[PET-OMAD-S (machine-learned potential)] TaAu5 [C2/m], under 9 GPa: volume = 16.3 Å³ per atom